Simulation summary

Compound; Space group; Theory; Remark; ω_max(Γ) [cm⁻¹]
W3V; Cmmm; HISS; without LO-TO splitting; 282
Hg8S6TeSe; Pm; Stillinger-Weber (force field); without LO-TO splitting; 346
VIn3O4Cl4; Fmm2; HSE06+D3(BJ); without LO-TO splitting; 669
MgSe; P3m1; DFT-PBEsol; without LO-TO splitting; 324